Computed values

With r2SCAN+rVV10, we obtain for the reaction [C4H10Si]H* + Ru(EtCp)2 → [C4H10Si]Ru(EtCp)* + EtCpH (Ru(EtCp)2 = bis(ethylcyclopentadienyl)ruthenium) at a full inhibitor layer of butylsilane (bound by SiH3(nBu) → SiC4H11* + ½ H2; 6.1 per nm²) on clean Cu(111) (lateral cell area: 1.48 nm²) (remark: not checked against measurements; from a constrained structure, not a true saddle) an ETS relative to the separated reactants of 9.78 eV and an Ea from the adsorbed state of 10.24 eV.